DFT results

compound, space group, case, theory, remark, result
La2CrAlO6, P4/mmm, on the lattice of Ac2CrAlO6, r2SCAN+rVV10, -, largest local magnetic moment (spin contribution) 2.478 μB
PdYAs2, "P4/nmm, No. 129", -, PET-OMat-S (machine-learned potential), -, cell volume per atom 19.8 A^3/atom
NiCo3, "I4/mmm, No. 139", -, PET-OMat-S (machine-learned potential), -, cell volume per atom 10.8 A^3/atom
TlAuSc2, "P4/mmm, No. 123", -, r2SCAN meta-GGA, -, C13 76.10 GPa; C33 108.7 GPa; C44 45.15 GPa; polycrystalline Poisson's ratio ν (Hill average) 0.331; polycrystalline longitudinal sound velocity 3.725 km/s; S-wave velocity of the polycrystalline material 1.872 km/s
SnHgCu2Te4, "I-42m, No. 121", uniaxially strained by -1.2% along [001], HSE06 hybrid DFT, -, calculated energy gap 0.38 eV
GaNiF5, "Immm, No. 71", -, PBEsol+U, -, electron effective mass 1.21 m₀
Ni5Li, "R32, No. 155", -, MS0, doubtful: it includes the strain energy of another functional's geometry, relative energy E_rel (reference: P-62m structure) -28.45 meV/atom
InPd4Ni, "Cmmm, No. 65", -, HISS, doubtful: it relaxed to a cell whose proportions differ from the given one's by over 8%, density of states within about 0.2 eV of the Fermi energy 0.244 states/eV per atom; spin polarization near E_F 0.48 %; largest local magnetic moment (spin contribution) 0.988 μB
CaLa2O4, Fd-3m, -, MS1, -, cell volume per atom 18.7 A^3/atom
MnWN2, P63/mmc, -, MGGAC, doubtful, spin polarization near E_F 5.25 %
RhNiTi4, "P4/mmm, No. 123", -, r2SCAN meta-GGA, "doubtful: the average over energy may be far from the value at the Fermi level itself, and can even change the other way", density of states within about 0.2 eV of the Fermi energy 0.647 states/eV per atom
TiOF2, P4/mmm, -, AM05, -, formation energy from the elements -3.15 eV/atom